- Rh(hfac)(CO)₂* → Rh(CF₃C(O)CC(CF₃)O)(CO)₂* + H* on Rh(211) at 5.6 CH₃ per nm² precoverage, 1.78 nm² cell, hfac: hexafluoroacetylacetonate: harmonic transition-state theory on r²SCAN+rVV10//rev-vdW-DF2 (remark: the same calculation in rev-vdW-DF2 missed its lab check on clean surfaces' barriers; the slab's lower magnetic state isn't used; may be too fast, as any rise to the separated fragments isn't counted) log10(k1/s⁻¹), forward step, T = 200 °C 4.2, log10(k1/s⁻¹), forward step, T = 300 °C 5.6, log10(k1/s⁻¹), forward step, T = 400 °C 6.6, log10 of the reactive sticking coefficient at 300 °C, neglecting site blocking by the layer 0.0
- the reaction AlCl2* + NiCl2* → AlCl3* + NiCl* on Al-terminated NiAl(100): harmonic transition-state theory on optB88-vdW//rev-vdW-DF2 (remark: the same calculation in rev-vdW-DF2 missed its lab check on barriers; the saddle has no imaginary mode on a rigid slab; the saddle is only one stage's, and another may be higher; DFT didn't follow the whole path) log10(kf/s⁻¹) at 200 °C, per site at unit coverages 9.5, log10(kf/s⁻¹) at 300 °C, per site at unit coverages 10.1, log10(kf/s⁻¹) at 400 °C, per site at unit coverages 10.5, log10 of the backward rate constant in site⁻¹ s⁻¹ at 300 °C and unit coverages 8.6
- the reaction MoF5* → MoF4* + F* on Si-terminated tetragonal MoSi2(112) precovered with 14.5 F per nm², 1.24 nm² cell: harmonic transition-state theory on optB88-vdW//rev-vdW-DF2 (remark: the same calculation in rev-vdW-DF2 missed its lab check on clean surfaces' barriers; the surface itself rearranges; the layer rearranges into a lower form than its reference; an adsorbed state may be short-lived; it may split as it lands; the layer has a lower arrangement that the search missed; counts from the reactant's rearranged layer; the top may be too high, as its layer is in a higher form than the reactant's; may include a further rebuilding of the surface; may be too fast, as any rise to the separated fragments isn't counted) log10(k1/s⁻¹), forward step, T = 200 °C -6.4, log10(k1/s⁻¹), forward step, T = 300 °C -3.5, log10(k1/s⁻¹), forward step, T = 400 °C -1.5
- reaction Hf(N(CH3)2)2(Cp)* → Hf(N(CH3)2)(Cp)* + N(CH3)2* on Si-terminated HfSi(210) (axes b < c < a): harmonic transition-state theory on r²SCAN+rVV10//rev-vdW-DF2 (remark: the same calculation in rev-vdW-DF2 missed its lab check on barriers) log10(k1/s⁻¹), forward step, T = 200 °C 0.9, log10(k1/s⁻¹), forward step, T = 300 °C 3.2, log10(k1/s⁻¹), forward step, T = 400 °C 4.7, log10 of the backward rate constant in site⁻¹ s⁻¹ at 300 °C and unit coverages 5.4
- the reaction HI* + O* → OH* + I* on Si-terminated Mo5Si3(110): harmonic transition-state theory on rev-vdW-DF2 (remark: this method missed its lab check on barriers) log10(kf/s⁻¹) at 200 °C, per site at unit coverages 10.2, log10(kf/s⁻¹) at 300 °C, per site at unit coverages 10.6, log10(kf/s⁻¹) at 400 °C, per site at unit coverages 10.9, log10 of the backward rate constant in site⁻¹ s⁻¹ at 300 °C and unit coverages 0.6
- the reaction SiBrN(CH3)2* → SiN(CH3)2* + Br* on Si-terminated C49-TiSi2(021) (axes a < c < b): harmonic transition-state theory on optB88-vdW//rev-vdW-DF2 (remark: the same calculation in rev-vdW-DF2 missed its lab check on barriers) log10(k1/s⁻¹), forward step, T = 200 °C 9.4, log10(k1/s⁻¹), forward step, T = 300 °C 10.2, log10(k1/s⁻¹), forward step, T = 400 °C 10.8, log10 of the backward rate constant in site⁻¹ s⁻¹ at 300 °C and unit coverages 4.4
- OH* → H* + O* bond scission on Si-terminated Mo₃Si (110) pre-covered with 17.7 O nm⁻², A = 1.35 nm²: harmonic transition-state theory on optB88-vdW//rev-vdW-DF2 (remark: the same calculation in rev-vdW-DF2 missed its lab check on clean surfaces' barriers; the surface itself rearranges; the layer rearranges into a lower form than its reference; the layer has a lower arrangement that the search missed; the barrier may be too high, as the path starts above the reactants' lowest state; counts from the reactant's rearranged layer; the top may be too high, as its layer is in a higher form than the reactant's; may include a further rebuilding of the surface; may be too fast, as any rise to the separated fragments isn't counted) log10(k1/s⁻¹), forward step, T = 200 °C -16.1, log10(k1/s⁻¹), forward step, T = 300 °C -11.1, log10(k1/s⁻¹), forward step, T = 400 °C -7.6
- the reaction CF3CCHC(CF2)O* → CF2CCHC(CF2)O* + F* on Al/Cu-terminated θ-CuAl2(101): harmonic transition-state theory on optB88-vdW//rev-vdW-DF2 (remark: the same calculation in rev-vdW-DF2 missed its lab check on barriers) log10(k1/s⁻¹), forward step, T = 200 °C 10.2, log10(k1/s⁻¹), forward step, T = 300 °C 10.6, log10(k1/s⁻¹), forward step, T = 400 °C 10.9, log10 of the backward rate constant in site⁻¹ s⁻¹ at 300 °C and unit coverages -1.8
- reaction Ru(CH3)Cp(CO)2* → Ru(cyclo[CCHCHCHCH])(CH3)(CO)2* + H* on Ru(0001) precovered with 6.3 CH3 per nm², A = 1.59 nm²: harmonic transition-state theory on r²SCAN+rVV10//rev-vdW-DF2 (remark: the same calculation in rev-vdW-DF2 missed its lab check on clean surfaces' barriers; the layer rearranges into a higher form than its reference, and a lower one may exist; the search may have missed a lower arrangement of the layer; may be too fast, as any rise to the separated fragments isn't counted) log10(k1/s⁻¹), forward step, T = 200 °C 8.6, log10(k1/s⁻¹), forward step, T = 300 °C 9.3, log10(k1/s⁻¹), forward step, T = 400 °C 9.9
- elementary step *SiCl₂N(CH₃)₂ → *SiClN(CH₃)₂ + *Cl over Sc/Si-terminated ScSi(010) (lattice parameters ordered c < a < b): harmonic transition-state theory on RPBE//rev-vdW-DF2 (remark: the saddle has no imaginary mode on a rigid slab) log10(k1/s⁻¹), forward step, T = 200 °C 12.3, log10(k1/s⁻¹), forward step, T = 300 °C 12.3, log10(k1/s⁻¹), forward step, T = 400 °C 12.3, log10 of the backward rate constant in site⁻¹ s⁻¹ at 300 °C and unit coverages 6.5
- decomposition of chemisorbed or physisorbed COOH to surface-bound CO₂ and H on Si/Ti-terminated Ti₅Si₃(0001): harmonic transition-state theory on rev-vdW-DF2 (remark: this method missed its lab check on barriers; the program warned about an electronic state) log10(k1/s⁻¹), forward step, T = 200 °C 6.3, log10(k1/s⁻¹), forward step, T = 300 °C 7.5, log10(k1/s⁻¹), forward step, T = 400 °C 8.3, log10 of the backward rate constant in site⁻¹ s⁻¹ at 300 °C and unit coverages -7.1
- the reaction Al(dmap)* → Al* + dmap* on Al/Cu-terminated η2-CuAl(001) (axes b < c < a), dmap: 1-dimethylamino-2-propoxide: harmonic transition-state theory on r²SCAN+rVV10//rev-vdW-DF2 (remark: the same calculation in rev-vdW-DF2 missed its lab check on barriers; DFT didn't follow the whole path) log10(k1/s⁻¹), forward step, T = 200 °C -4.1, log10(k1/s⁻¹), forward step, T = 300 °C -1.1, log10(k1/s⁻¹), forward step, T = 400 °C 1.0, log10 of the backward rate constant in site⁻¹ s⁻¹ at 300 °C and unit coverages 3.6
- dissociation of adsorbed CH₃OH into adsorbed CH₃O and H on Ir(211) at an EtCp precoverage of 1.6 nm⁻², A = 1.82 nm²: harmonic transition-state theory on rev-vdW-DF2 (remark: this method missed its lab check on clean surfaces' barriers) log10(k1/s⁻¹), forward step, T = 200 °C 10.5, log10(k1/s⁻¹), forward step, T = 300 °C 10.9, log10(k1/s⁻¹), forward step, T = 400 °C 11.2, log10 of the backward rate constant in site⁻¹ s⁻¹ at 300 °C and unit coverages 3.1
- decomposition of chemisorbed or physisorbed SiF₂I to surface-bound SiFI and F on Co/Si-terminated CoSi₂(110): harmonic transition-state theory on r²SCAN+rVV10//rev-vdW-DF2 (remark: the same calculation in rev-vdW-DF2 missed its lab check on barriers) log10(k1/s⁻¹), forward step, T = 200 °C 3.4, log10(k1/s⁻¹), forward step, T = 300 °C 5.0, log10(k1/s⁻¹), forward step, T = 400 °C 6.2, log10 of the backward rate constant in site⁻¹ s⁻¹ at 300 °C and unit coverages 9.5
- the reaction CHCHCCHCH2CHC* + O* → CCHCH2CHCCHC* + OH* on Pt(111): harmonic transition-state theory on rev-vdW-DF2 (remark: this method missed its lab check on barriers) log10(kf/s⁻¹) at 200 °C, per site at unit coverages -2.3, log10(kf/s⁻¹) at 300 °C, per site at unit coverages 0.5, log10(kf/s⁻¹) at 400 °C, per site at unit coverages 2.4, log10 of the backward rate constant in site⁻¹ s⁻¹ at 300 °C and unit coverages 2.3
- Mo(CO)₆* dissociation into Mo(CO)₅* and CO* on H-precovered Mo(321) (10.8 H/nm²), A = 1.67 nm²: harmonic transition-state theory on rev-vdW-DF2 (remark: this method missed its lab check on clean surfaces' barriers; it may split as it lands; the saddle has no imaginary mode on a rigid slab; may be too fast, as any rise to the separated fragments isn't counted) log10(k1/s⁻¹), forward step, T = 200 °C 11.8, log10(k1/s⁻¹), forward step, T = 300 °C 11.9, log10(k1/s⁻¹), forward step, T = 400 °C 12.0
- SiH₃CH₃* dissociation into SiH₂CH₃* and H* on Si-terminated TaSi₂(101̄2) with 6.5 preadsorbed I atoms per nm², A = 1.53 nm²: harmonic transition-state theory on optB88-vdW//rev-vdW-DF2 (remark: the same calculation in rev-vdW-DF2 missed its lab check on clean surfaces' barriers; the surface itself rearranges; an adsorbed state may be short-lived; the barrier may be far too high, as the path may not begin at the reactant's lowest pose; the layer rearranges into a higher form than its reference, and a lower one may exist; the search may have missed a lower arrangement of the layer; the barrier may be far too high, as the top wasn't joined to the reactant; getting through the layer probably has a higher barrier; no saddle, as the path falls straight to the products) log10(k1/s⁻¹), forward step, T = 200 °C -5.6, log10(k1/s⁻¹), forward step, T = 300 °C -3.0, log10(k1/s⁻¹), forward step, T = 400 °C -1.1
- surface reaction Mo(NH₃)I₂(ads) → Mo(NH₃)I(ads) + I(ads) on the Mo/N-terminated (001) plane of β-Mo₂N: harmonic transition-state theory on rev-vdW-DF2 (remark: this method missed its lab check on barriers; the saddle has no imaginary mode on a rigid slab; the saddle is mainly another motion than the bond's breaking) log10(k1/s⁻¹), forward step, T = 200 °C 12.5, log10(k1/s⁻¹), forward step, T = 300 °C 12.5, log10(k1/s⁻¹), forward step, T = 400 °C 12.5, log10 of the backward rate constant in site⁻¹ s⁻¹ at 300 °C and unit coverages 8.8
- reaction ZrF₄* + SiCl₃* → ZrF₃* + SiCl₃F* on Si-terminated ZrSi₂(021) (axes c < a < b): harmonic transition-state theory on RPBE//rev-vdW-DF2 (remark: further bonds break past the saddle) log10(kf/s⁻¹) at 200 °C, per site at unit coverages 1.0, log10(kf/s⁻¹) at 300 °C, per site at unit coverages 3.2, log10(kf/s⁻¹) at 400 °C, per site at unit coverages 4.7, log10 of the backward rate constant in site⁻¹ s⁻¹ at 300 °C and unit coverages 4.5
- reaction Sc(N(CH3)2)3* → Sc(N(CH3)2)2* + N(CH3)2* on Al/Sc-terminated Al3Sc(111) precovered with 3.4 CH3CH(CH2)CH3 per nm², A = 2.03 nm²: harmonic transition-state theory on rev-vdW-DF2 (remark: this method missed its lab check on clean surfaces' barriers; the saddle has no imaginary mode on a rigid slab; may be too fast, as any rise to the separated fragments isn't counted) log10(k1/s⁻¹), forward step, T = 200 °C -6.5, log10(k1/s⁻¹), forward step, T = 300 °C -3.9, log10(k1/s⁻¹), forward step, T = 400 °C -2.0, log10 of the reactive sticking coefficient at 300 °C, neglecting site blocking by the layer -14.8
- reaction iPr-amd* → CH3CH(CH3)NC(CH3)NC(CH3)CH3* + H* on Al-terminated Ni2Al3(10-11), iPr-amd: N,N'-diisopropylacetamidinate: harmonic transition-state theory on optB88-vdW//rev-vdW-DF2 (remark: the same calculation in rev-vdW-DF2 missed its lab check on barriers) log10(k1/s⁻¹), forward step, T = 200 °C 2.5, log10(k1/s⁻¹), forward step, T = 300 °C 4.1, log10(k1/s⁻¹), forward step, T = 400 °C 5.2, log10 of the backward rate constant in site⁻¹ s⁻¹ at 300 °C and unit coverages 1.3
- Nb(CH₃)₃Cl₂* dissociation into Nb(CH₃)₃Cl* and Cl* on Si-terminated NbSi₂(101̄2) with 5.2 preadsorbed I atoms per nm², A = 1.53 nm²: harmonic transition-state theory on optB88-vdW//rev-vdW-DF2 (remark: the same calculation in rev-vdW-DF2 missed its lab check on clean surfaces' barriers; the surface itself rearranges; the layer rearranges into a higher form than its reference, and a lower one may exist; may be too fast, as any rise to the separated fragments isn't counted) log10(k1/s⁻¹), forward step, T = 200 °C -15.4, log10(k1/s⁻¹), forward step, T = 300 °C -11.5, log10(k1/s⁻¹), forward step, T = 400 °C -8.7, log10 of the reactive sticking coefficient at 300 °C, neglecting site blocking by the layer -21.4
- C₂H₅ loss from surface-bound Zn(C₂H₅)(acac), Zn(C₂H₅)(acac)* -> Zn(acac)* + C₂H₅*, on Co(0001), acac: acetylacetonate: harmonic transition-state theory on r²SCAN+rVV10//rev-vdW-DF2 (remark: the same calculation in rev-vdW-DF2 missed its lab check on barriers; a bond is so stretched that an adsorbate may be little more than its pieces) log10(k1/s⁻¹), forward step, T = 200 °C 11.9, log10(k1/s⁻¹), forward step, T = 300 °C 12.1, log10(k1/s⁻¹), forward step, T = 400 °C 12.3
- the reaction Ta(CH3OH)(CH3O)3N* → Ta(CH3O)3N* + CH3OH* on N-terminated ε-TaN(10-11): harmonic transition-state theory on r²SCAN+rVV10//rev-vdW-DF2 (remark: the same calculation in rev-vdW-DF2 missed its lab check on barriers) log10(k1/s⁻¹), forward step, T = 200 °C 11.2, log10(k1/s⁻¹), forward step, T = 300 °C 11.8, log10(k1/s⁻¹), forward step, T = 400 °C 12.2, log10 of the backward rate constant in site⁻¹ s⁻¹ at 300 °C and unit coverages 3.4